Computed values

With HSE06, we obtain for tetragonal RhMo (P4/mmm, #123) (remark: doubtful: it includes the strain energy of another functional's geometry) an energy per atom referenced to the Pmma structure of -2.86 meV atom⁻¹.